Within rev-vdW-DF2, the reaction WOF4* + H* → WOF3* + HF* on Si-terminated tetragonal WSi2(112) precovered with 7.2 H per nm² (1.24 nm² cell) is found to have a d_TS(W-F), breaking bond of 2.17 Å, a TS F···H distance (bond formation) of 1.15 Å, an absolute value of the transition-state imaginary frequency, frozen slab of 715 cm⁻¹, a net Bader charge on the adsorbate in the activated complex of -0.13 e and a change in forward activation energy on including zero-point energy of -0.12 eV.